r2SCAN+rVV10 run on Na3OsCl8 in C222 finished: hole effective mass along the a axis = 0.85 m₀
r2SCAN+rVV10 run on GaRhSe₃ in P2₁/m, No. 11 finished: mh* at 2° from [101] = 0.70 m₀, hole eff. mass (b direction) = 1.2 m₀, mh* (25° from a) = 3.3 m₀
r2SCAN+U run on CsRb₂CrO₄ in I4̄2m, No. 121 finished: effective mass of holes in the a–b plane = 12 m₀, mh* along c = 7.0 m₀
r2SCAN meta-GGA run on FrRa₂Zn₂F₉ in R3m, No. 160 finished: effective mass of holes in the a–b plane = 6.9 m₀
r2SCAN+U+rVV10 run on TlMnInCl₄ in P2₁/m, No. 11 finished: mh* (4° from c) = 1.2 m₀, hole eff. mass (b direction) = 2.5 m₀, hole mass 4° off the bc-plane normal = 7.3 m₀
r2SCAN+U+rVV10 run on CrV₁₆O₄₁ in Pmm2, No. 25 finished: mh* along c = 8.1 m₀, hole effective mass along the a axis = 10 m₀
r2SCAN+rVV10 run on NH₄PH₂Se₂ in Cmme, No. 67 finished: hole eff. mass (b direction) = 0.29 m₀, mh* along c = 0.59 m₀, hole effective mass along the a axis = 16 m₀
r2SCAN+U run on Mn₂(SO₃)(OH)₂ in Pnma, No. 62 finished: mh* along c = 6.8 m₀, hole effective mass along the a axis = 14 m₀, hole eff. mass (b direction) = 39 m₀
r2SCAN+rVV10 run on Cs₂YAcS₄ in P2/m, No. 10 finished: mh* (16° from a) = 0.72 m₀, hole eff. mass (b direction) = 1.8 m₀, effective hole mass along a direction tilted 16° from the normal to the a–b plane = 3.1 m₀
r2SCAN meta-GGA run on SrPr2Al2O7 in I4/mmm finished: effective mass of holes in the a–b plane = 0.96 m₀
r2SCAN+rVV10 run on MgSb₂Se₄ in C2/m, No. 12 finished: effective hole mass along a direction tilted 3° from the normal to the a–b plane = 0.40 m₀, mh* (3° from a) = 0.74 m₀, hole eff. mass (b direction) = 2.0 m₀
r2SCAN+rVV10 run on CsNaZrCl₆ in P3̄1c, No. 163 finished: effective mass of holes in the a–b plane = 24 m₀, mh* along c = 26 m₀
r2SCAN+rVV10 run on C17H12F12N12 in I-4 finished: effective mass of holes in the a–b plane = 31 m₀, mh* along c = 34 m₀
r2SCAN meta-GGA run on MnGa2AlS6 in C2/c finished: mh* at 6° from [101] = 1.1 m₀, hole eff. mass (b direction) = 5.2 m₀, mh* at 26° from [101̄] = 6.2 m₀
r2SCAN+rVV10 run on C₁₁H₁₆N₂O₄S in P2₁, No. 4 finished: hole eff. mass (b direction) = 2.7 m₀, mh* (2° from a) = 15 m₀
r2SCAN meta-GGA run on Li₄Ca₃Si₂N₆ in C2/m, No. 12 finished: hole eff. mass (b direction) = 0.55 m₀, mh* at 4° from [101̄] = 0.85 m₀, mh* at 2° from [101] = 4.6 m₀
r2SCAN+rVV10 run on C₁₄H₁₀FNO₂ in P1̄, No. 2 finished: mh* at 18° from [101̄] = 5.0 m₀, mh* at 8° from [111] = 14 m₀, mh* at 13° from [11̄0] = 17 m₀
r2SCAN+rVV10 run on C₁₄H₁₂ClCoN₁₁ in P2₁, No. 4 finished: mh* (9° from c) = 13 m₀
r2SCAN+rVV10 run on CrO₃ in P2₁/c, No. 14 finished: [101] hole mass = 9.6 m₀, mh* at 15° from [101̄] = 16 m₀, hole eff. mass (b direction) = 25 m₀
r2SCAN+rVV10 run on C₁₅H₁₂CdN₄O₄ in P1̄, No. 2 finished: mh* at 3° from [11̄0] = 12 m₀, mh* at 11° from [110] = 23 m₀
r2SCAN meta-GGA run on BeSO₄ in I4̄, No. 82 finished: effective mass of holes in the a–b plane = 9.6 m₀, mh* along c = 8.8 m₀
r2SCAN+rVV10 run on Cs₃NbTeS₃ in R3m, No. 160 finished: effective mass of holes in the a–b plane = 24 m₀, mh* along c = 19 m₀
r2SCAN meta-GGA run on Rb₂Ag(SCN)₃ in P2₁/c, No. 14 finished: mh* (3° from c) = 1.9 m₀, hole eff. mass (b direction) = 4.4 m₀, hole mass 3° off the bc-plane normal = 23 m₀
r2SCAN+rVV10 run on C27H34N6RuSi3 in R3 finished: mh* along c = 46 m₀